Simulation summary

DFT-LDA gives eta-Sn4Au (space group Ccce) (+1.2% uniaxial strain parallel to [100]) an electronic density of states near the Fermi level (within about 0.2 eV) of 0.448 states/eV per atom. rSCAN predicts that Al5GaP4Sb2 (space group Cm) (remark: doubtful: it includes the strain energy of another functional's geometry) has a formation enthalpy of -0.50 eV per atom. MACE-MPA-0 (machine-learned potential) predicts that Mg2BeSe2Te (space group P3m1) has a formation enthalpy of -0.96 eV per atom. PET-MAD-S 1.6 (machine-learned potential) predicts that Au5Pt (space group P-62m) (-3% uniaxial strain parallel to [1-100]) has a strain energy of 5.425 meV per atom and a uniaxial normal stress (compression negative) of -3.696 GPa. r²SCAN gives ZrNiZnSi2 (space group I-4m2) an atomic volume of 14.3 Å3/atom. PET-OMat-S (machine-learned potential) predicts that MnYCsCl6 (space group P-31m) has a formation enthalpy of -2.00 eV per atom. r²SCAN gives Ni4Zr3Si3Ge (space group Imm2) ((001) plane strained biaxially by -2%) an electronic density of states near the Fermi level (within about 0.4 eV) of 0.366 states/eV per atom, a strain energy of 13.37 meV per atom and an avg. in-plane stress (+ = tension) of -7.773 GPa. B3LYP predicts that BiNaK2 (space group P6_3/mmc) has a computed lowest direct band-gap energy E_dir of 0.863 eV. PBEsol+DMFT gives MnCu2SiS3Se (space group Cm) (at 2.5 GPa) a largest persistent d-electron local moment in the paramagnet of 4.778 μ_B and a max. instantaneous d moment of 4.801 μ_B. r²SCAN predicts that Cu5SnGe (space group P4/mmm) has a crystal density of 8.404 g cm⁻³, an average distance from each atom to its closest neighbor of 2.493 Å, a unit-cell edge length a of 4.037 Å, a unit-cell parameter c of 6.172 Å and a mean distance between the germanium site and the 8 closest atoms of 2.421 Å. WC predicts that Zn3Ge (space group Immm) has an electronic density of states near the Fermi level (within about 0.4 eV) of 0.297 states/eV per atom. r2SCAN+D3(BJ)-ATM predicts that TiCdK2O4 (space group I-4) has a formation enthalpy of -2.29 eV per atom. rSCAN gives SrPd5Ge2 (space group Immm) (at 12 GPa) an electronic density of states near the Fermi level (within about 0.2 eV) of 0.360 states/eV per atom. r2SCAN+rVV10 gives ZrO2 (space group I4_1/amd) (cell parameters taken from PbO2) a computed E_gap of 3.99 eV. In the lab, ZrO2 (phase not stated) shows a band gap of 5.8 eV (gate oxide). HISS gives CV2 (space group P-3m1) (-2.4% uniaxial strain parallel to [0001]) a computed E_gap of 0.00 eV. As measured, unstrained VC0.5 (alloy, orthorhombic, Pbcn) has a band gap of 0 eV (a metal, no gap). GGA-PBEsol gives TiLa3Sb5 (space group P6_3/mcm) (-1% uniaxial strain parallel to [11-20]) (remark: doubtful) an electronic density of states near the Fermi level (within about 0.4 eV) of 0.452 states/eV per atom and a strain energy of 0.678 meV per atom. PET-OMat-S (machine-learned potential) predicts that Pt7Mn (space group I4/mmm) has an atomic volume of 15.4 Å3/atom. r²SCAN gives Cd4SSe2Te (space group P4/mmm) an electronic density of states near the Fermi level (within about 0.2 eV) of 0.095 states/eV per atom. rev-vdW-DF2 predicts that C11H8BrN3O (space group P-1) (at 4 GPa) (remark: doubtful) has a CBM effective mass of 2.37 m₀. GGA-PBEsol predicts that Al8N2P4SbAs (space group Amm2) has an electronic density of states near the Fermi level (within about 0.4 eV) of 0.075 states/eV per atom. r²SCAN gives ordered Ta0.5Nb0.5Al3 (space group Cmmm) a computed E_gap of 0.00 eV. N12 gives Mg3La3IrPd2 (space group P-62m) an electronic density of states near the Fermi level (within about 0.2 eV) of 0.768 states/eV per atom. HSE predicts that NaIn2I3 (space group Immm) has a formation enthalpy of -0.87 eV per atom. WC gives In2Au5Sb2 (space group P-3m1) (remark: doubtful: it includes the strain energy of another functional's geometry) a formation enthalpy of -0.08 eV per atom. r2SCAN+rVV10 predicts that RhNiKCl6 (space group P-31m) has a maximum local spin moment of 1.480 μ_B. PET-MAD-S 1.6 (machine-learned potential) predicts that CdAl7Ir2Sr2 (space group P2/m) has a lowest zone-center optical phonon frequency (negative if imaginary) of 57.10 cm^-1. vdW-DF3-opt2 predicts that Pd3SeS3Te2 (space group P3m1) (cell parameters taken from Pt3SeS3Te2) has an electronic density of states near the Fermi level (within about 0.2 eV) of 0.456 states/eV per atom. r2SCANh gives CF4 (space group Cmc2_1) (at 3 GPa) a computed lowest direct band-gap energy E_dir of 11.91 eV. LAK gives BiAlTe (space group Pnma) a strong-absorption onset (α = 10 μm⁻¹) of 1.994 eV, a spectral reflectance at 589 nm of 37.79 %, a 589 nm refractive index of 4.091, an Im(ñ) at 589 nm of 0.622, a 193 nm refractive index of 1.108 and an Im(ñ) at 193 nm of 1.988. HSE06@PBE predicts that ordered Ga0.375Al0.625As (space group Cm) (+0.75% uniaxial strain parallel to [001]) has a computed lowest direct band-gap energy E_dir of 1.765 eV. r²SCAN gives VBr3 (space group C2/m) ((100)-layered antiferromagnetic order) a maximum local spin moment of 1.872 μ_B. PET-OMat-S (machine-learned potential) predicts that V2ZrTe4 (space group C2/m) (remark: not the ground state) has an atomic volume of 26.3 Å3/atom.